| compound | case | functional | remark | result |
|---|---|---|---|---|
| gas-phase reaction Zr(iPr)(OMe)3 → ZrH(OMe)3 + propene | - | ωB97M(2)//PBE0-D3(BJ) | not checked against measurements | reaction enthalpy change, ΔH_rxn (298 K) 100.3 kJ mol⁻¹ |
| gas-phase reaction CH2C(NH2)NH2 → CH2C(NH)NH2 + H | - | ωB97M(2)//PBE0-D3(BJ) | - | molar enthalpy of reaction at 298 K 362.2 kJ mol⁻¹ |
| gas-phase reaction V(NtBu)(NMe2)3 → V(NtBu)H(NMe2)2 + MeN=CH2 | - | PBE0-D3(BJ) | not checked against measurements | reaction enthalpy change, ΔH_rxn (298 K) 184.7 kJ mol⁻¹; entropy change of the reaction at 298 K and 1 bar 187 J/(mol K) |
| the gas-phase reaction InCl2(StBu) → InCl2(SH) + Me2C=CH2 | - | ωB97M(2)//PBE0-D3(BJ) | not checked against measurements | reaction enthalpy change, ΔH_rxn (298 K) 80.9 kJ mol⁻¹ |
| gas-phase reaction cyclo[C(CHCH2)CHCHCHCHCH] → cyclo[C(CHCH)CHCHCHCHCH] + H | - | optB88-vdW//PBE0-D3(BJ) | not checked against measurements | molar enthalpy of reaction at 298 K 454.5 kJ mol⁻¹ |
| gas-phase reaction AlH2(CH3CH(CH3)O) → AlH2(CH3CHO) + CH3 | - | r2SCAN-D4//PBE0-D3(BJ) | not checked against measurements | molar enthalpy of reaction at 298 K 317.0 kJ mol⁻¹ |
| the gas-phase ligand exchange Nb(CH3O)5 + BH3 → NbH(CH3O)4 + BH2OCH3 | - | r2SCAN-D4//ωB97X-D3(BJ) | not checked against measurements | enthalpy change from reactants to products at 298 K -32.7 kJ mol⁻¹ |
| gas-phase reaction InH2(NEt2) → InH3 + EtN=CHMe | - | ωB97M-V//PBE0-D3(BJ) | not checked against measurements | reaction enthalpy change, ΔH_rxn (298 K) 87.2 kJ mol⁻¹; reaction Gibbs energy, ΔrG, at T = 298 K and p = 1 bar 41 kJ mol⁻¹; reaction Gibbs energy, ΔrG, at T = 500 K and p = 1 bar 8 kJ mol⁻¹; reaction Gibbs energy, ΔrG, at T = 700 K and p = 1 bar -24 kJ mol⁻¹ |
| gas-phase reaction SiCl2I2 → SiCl2 + I2 | - | ωB97M-V//PBE0-D3(BJ) | not checked against measurements | molar enthalpy of reaction at 298 K 271.6 kJ mol⁻¹ |
| gas-phase reaction Ir(Me-amd)(C2H4)2 + NH3 → Ir(NH2)(C2H4)2 + HMe-amd | Me-amd: N,N'-dimethylacetamidinato | ωB97M(2)//PBE0-D3(BJ) | not checked against measurements | reaction enthalpy change, ΔH_rxn (298 K) 154.2 kJ mol⁻¹ |
| gas-phase reaction Hf(OtBu)4 + NH3 → Hf(NH2)(OtBu)3 + tBuOH | - | PBE0-D3(BJ) | not checked against measurements | reaction enthalpy change, ΔH_rxn (298 K) 76.4 kJ mol⁻¹; entropy change of the reaction at 298 K and 1 bar 17 J/(mol K) |
| gas-phase reaction Al(tBu)3 + HF → Al(tBu)2F + isobutane | - | PBE0-D3(BJ) | - | reaction enthalpy change, ΔH_rxn (298 K) -214.3 kJ mol⁻¹; entropy change of the reaction at 298 K and 1 bar 49 J/(mol K) |
| gas-phase reaction Bi(NHtBu)3 → Bi(NH2)(NHtBu)2 + Me2C=CH2 | - | ωB97M(2)//PBE0-D3(BJ) | not checked against measurements | reaction enthalpy change, ΔH_rxn (298 K) 71.8 kJ mol⁻¹ |
| the gas-phase reaction Al(iPr-amd)Cl2 → Al(CH3)Cl2 + CH3CH(CH3)NC(CH3)NCHCH3 | iPr-amd: N,N'-diisopropylacetamidinate | ωB97M-V//PBE0-D3(BJ) | not checked against measurements | molar enthalpy of reaction at 298 K 286.1 kJ mol⁻¹ |
| gas-phase reaction CH3C(NH)NH2 → CH2C(NH)NH2 + H | - | RPBE//PBE0-D3(BJ) | not checked against measurements | molar enthalpy of reaction at 298 K 371.2 kJ mol⁻¹ |
| the gas-phase reaction W(OtBu)5 → W(OH)(OtBu)4 + Me2C=CH2 | - | PBE0-D3(BJ) | not checked against measurements | reaction enthalpy change, ΔH_rxn (298 K) 54.5 kJ mol⁻¹; entropy change of the reaction at 298 K and 1 bar 195 J/(mol K) |